- GaN, In-Ca pair (InGa–CaGa), charge +1, spin 1, about Cs symmetry, nucleus: Ga with 4 N at 1.92 to 1.96 Å, 1.96 Å from the atom with the most spin, mean of 2 alike: HSE06 (remark: the isotropic part lacks core polarization) isotropic hf interaction constant a of ⁶⁹Ga -49.5 MHz, ⁶⁹Ga anisotropic hyperfine parameter b (A∥ = a + 2b) 0.85 MHz
- β-Ga2O3 (C2/m), Ge on Ga's site next to N on O's site, charge +1, spin 1/2, on the Ga site with 4 O at a mean 1.84 Å and the O site with 3 Ga at a mean 1.87 Å, about C1 symmetry, nucleus: Ga with 4 O at 1.82 to 1.87 Å, 3.39 Å from the atom with the most spin: DD-PBE0 on HSE06 geometries (remark: the isotropic part lacks core polarization) isotropic hf interaction constant a of ⁶⁹Ga -7.60 MHz, ⁶⁹Ga anisotropic hyperfine parameter b (A∥ = a + 2b) 0.40 MHz
- GaP, Ga-on-P antisite (GaP), charge -1, spin 1/2, about Cs symmetry, nucleus: Ga with 1 Ga at 2.35 Å and 3 P at 2.37 to 2.38 Å, 2.35 Å from the atom with the most spin: HSE06 (remark: the isotropic part lacks core polarization) isotropic hf interaction constant a of ⁶⁹Ga -56.1 MHz, ⁶⁹Ga anisotropic hyperfine parameter b (A∥ = a + 2b) -0.93 MHz